Calculated properties

crystal & system & theory & remark & result \\
\hline
free-standing Hf0.5Zr0.5O2 slab (parent phase: monoclinic P21/c, orientation: (001), cation layers: 12) & Hf and Zr in alternate planes, bare & r²SCAN on r²SCAN+rVV10 geometries & not checked against measurements & surface energy (mean of both faces) 1.67 J/m²; energy relative to the bulk monoclinic (P21/c) phase 231.6 meV per cation; energy of the crystal that it was cut from relative to the bulk monoclinic (P21/c) phase 0.3 meV per cation; magnitude of the difference between its faces' vacuum levels 0.29 eV \\
a free-standing (110) film of 8 cation layers cut from polar orthorhombic (Pca21) HfO2 & polar axis c, with 3 HCl taken up on each face per 36 Å² cell & r²SCAN+rVV10 & not checked against measurements & surface energy (mean of both faces, relative to the crystal and free HCl at 0 K) -0.24 J/m²; energy relative to the bulk monoclinic (P21/c) phase and free HCl at 0 K -24.6 meV per cation; energy of the crystal that it was cut from relative to the bulk monoclinic (P21/c) phase 44.8 meV per cation; energy change from the bare film (per HCl taken up, negative if favorable) -1.759 eV \\